DFT results

KNa2POS3 in Cm, P = 1 GPa by r²SCAN => softest optical mode frequency at q = 0 (negative if unstable) 80.44 cm-1, ε∞ (isotropic average) 3.276, zero-frequency electronic refractive index (directional average) 1.810
ordered PbSnSeTe0.5S0.5 in Cm, [010] axis strained uniaxially by -0.8% by PET-OMAD-S (machine-learned potential) => softest optical mode frequency at q = 0 (negative if unstable) 34.22 cm-1
Nb2Ta in C2/m, +1% uniaxial strain along [100] by HSE06 => softest optical mode frequency at q = 0 (negative if unstable) 137.8 cm-1
LaAuGa2 in R-3m, biaxial ε∥ = +1.5%, (0001) plane by r²SCAN => softest optical mode frequency at q = 0 (negative if unstable) 70.61 cm-1
ordered BeZn0.5Cd0.5S2 in Pm by MACE-MPA-0 (machine-learned potential) => softest optical mode frequency at q = 0 (negative if unstable) 64.40 cm-1
Ag9Cu in P4/mmm by GFN1-xTB (tight binding) => softest optical mode frequency at q = 0 (negative if unstable) 28.92 cm-1
Y2Pt3AuAl2 in P3m1 by PET-OMat-S (machine-learned potential) => softest optical mode frequency at q = 0 (negative if unstable) 61.96 cm-1
GaAl3As3Bi in Pmm2 by PBEsol => softest optical mode frequency at q = 0 (negative if unstable) 41.96 cm-1, average κL at 300 K 14.16 W/(m·K), lattice thermal conductivity (κxx + κyy + κzz)/3 at 300 K with one isotope per element 14.24 W/(m·K)
TaNb2Al in P4/mmm by HSE06 => softest optical mode frequency at q = 0 (negative if unstable) 152.4 cm-1
AlSiS3 in P-31m by rVV10 => softest optical mode frequency at q = 0 (negative if unstable) 134.5 cm-1
SrY2F8 in C2/m by r²SCAN => softest optical mode frequency at q = 0 (negative if unstable) 14.19 cm-1, ε∞ (isotropic average) 2.411, zero-frequency electronic refractive index (directional average) 1.553
PdAu2Sn4 in R-3m, [0001] axis strained uniaxially by +3% by r²SCAN => softest optical mode frequency at q = 0 (negative if unstable) 22.82 cm-1
Pt2Rh3Al5 in P4/mmm by MACE-MPA-0 (machine-learned potential) => softest optical mode frequency at q = 0 (negative if unstable) 50.31 cm-1
Ca2OTe in I-42d, keeping the Cd2OTe lattice by PBEsol => softest optical mode frequency at q = 0 (negative if unstable) -55.16 cm-1
Na2MgSnBr6 in R3 by r²SCAN => softest optical mode frequency at q = 0 (negative if unstable) 51.77 cm-1, ε∞ (isotropic average) 3.640, zero-frequency electronic refractive index (directional average) 1.908, refractive index difference ne − no 0.012
LaSnN2I in P2_1/m, P = 2 GPa by HSE06 => softest optical mode frequency at q = 0 (negative if unstable) 49.88 cm-1